Computed values

[EAM (force field)] TaTi2Co9 in P-3m1, trigonal (remark: doubtful: the cell and its end members may not have kept one structure): E_mix (ref. TiCo3 and TaCo3, both Pm-3m) = 0.494 meV/atom